Calculated properties

| Crystal | Case | Method | Remark | Result |
|---|---|---|---|---|
| bare (0001)-oriented ruthenium surface | C atom (in C4H11OSi; bonded to 3 H and C) of reacted SiMe3(OEt) (split into C4H11OSi (on Ru) and CH3 (on Ru)), θ = 0.99 nm⁻² | PBEsol ΔSCF on r2SCAN+rVV10 geometries | its lab check passed, but had no case like this; other products may be lower; the hole is probably overscreened in this small cell; a charge-transfer final state, so the main line may lie higher | core-level C 1s binding energy (from the Fermi level, calibrated to one measured line) 284.82 eV |
| α-cristobalite SiO$_2$(101) surface with 2.4 OSi(CH3)3 and 2.4 OH groups per nm² | surface C atom (bonded to 3 H, and to Cl of the adsorbate; 1.3 Å below the adsorbate-free surface's top heavy atom) beside reacted Cl2 (split into CH3Cl (with CH3 from the slab, with no bond to the surface) and Cl (on Si)), θ = 0.61 nm⁻² | PBEsol ΔSCF on r2SCAN+rVV10 geometries | its lab check passed, but had no case like this; one of several forms of this termination; other products may be lower | core-level C 1s binding energy (from the vacuum level of the adsorbate-free surface, calibrated to one measured line) 290.88 eV |
| hydroxylated (0001) surface of α-Al$_2$O$_3$ with a bridging OH density of 15.3 nm⁻² | C atom (bonded to 2 H, C and Al; one of 3 alike) of intact adsorbed AlEt3, θ = 0.73 nm⁻² | HSE06 ΔSCF on r2SCAN+rVV10 geometries | its lab check passed, but had no case like this | core-level C 1s binding energy (from the vacuum level of the adsorbate-free surface, calibrated to one measured line) 287.57 eV |
| bare (110)-oriented molybdenum surface | C atom (bonded to 3 H and N; one of 4 alike) of intact adsorbed SiMe2(NMe2)2, θ = 0.89 nm⁻² | r2SCAN ΔSCF on r2SCAN+rVV10 geometries | its lab check passed, but had no case like this; at best metastable, as a reacted form is lower | core-level C 1s binding energy (from the Fermi level, calibrated to one measured line) 286.08 eV |
| clean TiN(100) slab | C atom (bonded to H, 2 C and Ru; one of 4 alike) of intact adsorbed tricarbonyl(1,3-cyclohexadiene)ruthenium, θ = 0.86 nm⁻² | PBEsol ΔSCF on r2SCAN+rVV10 geometries | its lab check passed, but had no case like this; the hole is probably overscreened in this small cell; a charge-transfer final state, so the main line may lie higher | core-level C 1s binding energy (from the Fermi level, calibrated to one measured line) 284.78 eV |
| Ir(111)-(2×2) with 0.25 ML of O in fcc sites | C atom (in CO; bonded to O, and to 3 Ir of the surface) of reacted Mo(CO)6 (split into C5MoO5 (on Ir and O) and CO (on Ir)), θ = 0.98 nm⁻² | RPBE ΔSCF on r2SCAN+rVV10 geometries | its lab check passed, but had no case like this; other products may be lower | core-level C 1s binding energy (from the Fermi level, calibrated to one measured line) 285.44 eV |
| bare Si(100), with buckled dimers (p(2×2)) | C atom (bonded to 2 O, and to Si of the surface) of intact adsorbed CO2, coverage 0.85 per nm² | HSE06 ΔSCF on r2SCAN+rVV10 geometries | less sure, as electrons probably drifted into a level that the hole pulls down | core-level C 1s binding energy (from the vacuum level of the adsorbate-free surface, calibrated to one measured line) 292.32 eV |
| clean RuAl(110) slab | C atom (in C12H13Ru; bonded to 2 C and Ru, and to Ru of the surface) of reacted (benzene)(1,3-cyclohexadiene)ruthenium (split into C12H13Ru (on Al and Ru) and H (on Ru)), θ = 1.00 nm⁻² | RPBE ΔSCF on r2SCAN+rVV10 geometries | its lab check passed, but had no case like this; other products may be lower | core-level C 1s binding energy (from the Fermi level, calibrated to one measured line) 284.20 eV |